Calculated properties

wurtzite zinc oxide, N substituting for O (NO), charge +2, spin 1/2, about Cs symmetry, nucleus: Zn with 2 O at 1.91 Å, 1 N at 1.93 Å and 2 Zn at 2.75 Å, 1.93 Å from the atom with the most spin by DD-PBE0 on HSE06 geometries (remark: this charge is never the stable one) => ⁶⁷Zn quadrupolar coupling constant C$_{Q}$ 47.9 MHz, atomic spin population (Voronoi partitioning) 0.003 electrons
InGaZnO$_{4}$ (IGZO) (P2/m), Mn substituting for Ga (MnGa), Ga and Zn ordered in rows, charge 0, spin 2, about Cs symmetry, nucleus: Zn with 4 O at 1.97 to 2.03 Å, 3.13 Å from the atom with the most spin, mean of 2 alike by PBEsol on HSE06 geometries => ⁶⁷Zn quadrupolar coupling constant C$_{Q}$ 8.88 MHz, atomic spin population (Voronoi partitioning) 0.004 electrons
silicon-I, complex of substitutional In and substitutional Zn (InSi–ZnSi), charge 0, spin 1/2, about Cs symmetry, nucleus: Zn with 3 Si at 2.32 to 2.38 Å and 1 In at 2.89 Å, part of the defect, 2.38 Å from the atom with the most spin by r²SCAN on HSE06 geometries (remark: the cell is far too small for this state) => ⁶⁷Zn quadrupolar coupling constant C$_{Q}$ 59.6 MHz, atomic spin population (Voronoi partitioning) 0.064 electrons